First-principles data

| Crystal | System | Method | Remark | Stable charge across the gap of amorphous InGaZnO4 [e] |
|---|---|---|---|---|
| germanium on the gallium site near the interface of a-Al<sub>2</sub>O<sub>3</sub> on a-InGaZnO<sub>4</sub> | 0.2 Å into the amorphous InGaZnO4 from interface 2, at a site bonded to 5 O | TASK | one site in one model; shallow levels aren't counted | 1 |
| Si on Ga's site near the interface of amorphous SiO2 on amorphous InGaZnO4 | 3.0 Å into the amorphous InGaZnO4 from interface 2, at a site bonded to 4 O | r2SCAN | one site in one model; shallow levels aren't counted | 1 |
| W replacing Ga, plus added H, near the interface of an amorphous HfO<sub>2</sub> layer on amorphous InGaZnO<sub>4</sub> | 6.1 Å into the amorphous InGaZnO4 from interface 1 | TASK | one site in one model; shallow levels aren't counted; includes a wider rearrangement of the stack | 4 |